{"compound": "H-decorated O vacancy near the interface of amorphous HfO2 on amorphous SiO2 (interface model 2)", "system": "0.3 Å into the amorphous HfO2 from interface 1", "method": "HSE06", "remark": "one site in one model; a lower structure may be missing; the passivant doesn't stay bonded at the defect; an unsure charge correction; not checked against measurements", "binding energy (positive if bound) relative to interstitial H 3.9 Å into the amorphous SiO2 (Fermi level at the VBM of amorphous HfO2) [eV]": -0.08}